[r²SCAN + T-matrix and Boltzmann transport] 3C-SiC (F-43m), Zr on Si's site, neutral (remark: this method missed its lab check; may not be converged in the phonon mesh): lattice heat conductivity for 1 × 10¹⁷ defects per cubic centimetre at 300 K = 501 W/m·K, κL at 300 K with 1 × 10¹⁸ defects/cm³ = 473 W/m·K, κL at 300 K with 1 × 10¹⁹ defects/cm³ = 376 W/m·K, lattice heat conductivity for 1 × 10²⁰ defects per cubic centimetre at 300 K = 210 W/m·K